Ag2PO3F (C2/c), Fe on Ag's site, site 4e at 0 0.03 0.25, in the growth that favours it most / r2SCAN with HSE06 band edges (remark: further charges may be stable) / formation energy at the VBM for charge state +1 0.69 eV
Ag2Al2Te3S (C2), (110) surface, ending in Te over Al, Te and Al, from the bulk band edges / r2SCAN+rVV10 / ionization potential 5.69 eV
calcium indate (CaIn2O4) (#227), (100) face, outermost layer half a layer of Ca, subsurface 2 O, from the bulk band edges / DFT-HSE06 / EA 2.95 eV
CdZnSe2 (P3m1), F on Se's site, site 1b at 1/3 2/3 0.85 / r2SCAN+rVV10 with HSE06 band edges / emission FWHM at 300 K for hole capture in charge state -1 0.40 eV
SrAgGa (P-6m2), (11-22) surface, ending in half a plane of SrAgGa over SrAgGa / DFT-r2SCAN / scalar surface stress ½ Tr f (positive if tensile) 0.4 N/m
CaAl2O(BO3)2 (#167), neutral missing Al atom, Al-rich / DFT-r2SCAN / E_f 12.38 eV
β-NiB4O7(110) surface, outermost layer BO, subsurface 3 O / r2SCAN+U / Δz of surface B (positive away from the slab center) -0.32 Å / Δz of surface O (positive away from the slab center) -0.05 Å
2H-aluminum nitride, aluminum–nitrogen divacancy / DFT-HSE06 / (+3/+2) defect level above the top of the valence band 0.39 eV / (+3/+2) defect level below the bottom of the conduction band 5.21 eV / (+2/+1) defect level above the top of the valence band 1.19 eV / (+2/+1) defect level below the bottom of the conduction band 4.41 eV / (+1/0) defect level above the top of the valence band 1.70 eV / (+1/0) defect level below the bottom of the conduction band 3.90 eV
InAsS3 (#36), substitutional Mg impurity at the In site / DFT-HSE06 / (0/−1) defect level above the top of the valence band 0.01 eV / (0/−1) defect level below the bottom of the conduction band 1.49 eV
strontium niobium oxide Sr3Nb4O12 (#204), (100) face, outermost layer Sr3O4, subsurface 2 O / DFT-r2SCAN / work function φ 1.78 eV
Cr2SnTeO8 (Cmmm), (112) surface, ending in 4 O over Cr2SnTe, from the bulk band edges / DFT-HSE06 / EA 4.99 eV
alpha-aluminum oxide, H in an interstitial position / DFT-HSE06 / (+1/−1) defect level above the top of the valence band 5.49 eV / (+1/−1) defect level below the bottom of the conduction band 2.62 eV
BaSr2As2 (P-3m1), Ho on Sr's site / DFT-HSE06 (remark: 4f levels left out) / (+1/0) defect level above the top of the valence band 1.98 eV / (+1/0) defect level below the bottom of the conduction band 0.04 eV
C14 ScRu2(10-11) surface, outermost layer Ru, subsurface ScRu / DFT-r2SCAN / work function φ 3.64 eV
SrPdIn4 intermetallic (#63), single arsenic impurity atom / DFT-r2SCAN (remark: it replaces In) / solution energy at the solubility limit 1.18 eV / solute-induced volume change -3.1 Å³ per solute atom
rutile stannic oxide, substitutional Ni impurity at the Sn site / r2SCAN with HSE06 band edges / zero-phonon energy for hole capture at a centre of charge -1 1.99 eV / relaxation energy E_rel (hole capture, initial charge -1) 0.65 eV / mean energy of the phonons coupled to hole capture by a centre of charge -1 64 meV / Huang–Rhys factor S (lower bound, hole capture, q = -1) 10.3 / classical NMP hole-capture barrier (initial charge state -1) 0.68 eV / PL band maximum ħω_max for radiative capture of a VBM hole in charge state -1 1.33 eV
manganese iron silicide Mn3Fe2Si3 (#193), (10-11) face, outermost layer Mn, subsurface FeSi / DFT-r2SCAN / E_surf 2.09 J m⁻²
zirconium lead oxide Zr6Pb2O (#128), (101) face, outermost layer O, subsurface Zr and, on the other side, outermost layer Zr, subsurface ZrPb / DFT-r2SCAN / surface energy γ̄ (mean of top and bottom surfaces) 1.24 J m⁻² / azimuthally averaged mean surface stress (tensile > 0) 0.9 N/m
β-manganese tetraborate(100) surface, outermost layer O, subsurface B, from the bulk band edges / r2SCAN+U / EA 3.84 eV
SrAuSi3 (I4mm), (001) surface, ending in half a plane of Sr over Si / DFT-r2SCAN / work function φ 2.54 eV
gallium aluminum phosphide Ga3AlP4 (#215), substitutional C impurity at the P site, in the growth that favours it most / r2SCAN with HSE06 band edges / formation energy at the VBM for charge state 0 2.27 eV / formation energy at the VBM for charge state -1 2.35 eV
wurtzite gallium(III) nitride (#186), substitutional As impurity at the N site paired with a substitutional Ca impurity at the Ga site / DFT-HSE06 (remark: As_N–Ca_Ga(+4) can rearrange into a lower defect; As_N–Ca_Ga(+4) may not be converged; As_N–Ca_Ga can rearrange into a lower defect; the host may rearrange around As_N–Ca_Ga(+4)) / net spin moment at charge +4 1 Bohr magnetons
barium yttrium silver telluride BaYAgTe3 (#63), H in an interstitial position, in the growth that favours it most / r2SCAN+rVV10 with HSE06 band edges (remark: further charges may be stable) / midgap formation energy 1.89 eV
2H-tungsten diselenide, substitutional N impurity at the Se site paired with a substitutional Re impurity at the W site / DFT-HSE06 / net spin moment at charge 0 0 Bohr magnetons